ωB97X-D3(BJ) run on gaseous Nb(tBu)Cl4⁻, doublet, anion of: (tert-butyl)tetrachloroniobium finished: θ_max(Cl–Nb–Cl) = 172 degrees